Calculated properties

[optB88-vdW] Pt2NiSi6 in Immm: ΔEf = -0.29 eV per atom